With vdW-DF2, we obtain for ordered Hg0.5Zn0.5S0.5Se0.5 [P3m1, #156] an E_form of -0.56 eV/atom.
Calculations on ordered Ba0.5Ca0.5CO3 [R-3m, #166] with MACE-MPA-0 (machine-learned potential) yield a stiffness matrix element C44 of 10.57 GPa, a VRH Poisson's ratio of 0.338, a v_L (polycrystal) of 4.952 km/s, a shear sound speed (polycrystalline) of 2.451 km/s and an elastic-constant Debye temperature T_D of 334.6 K.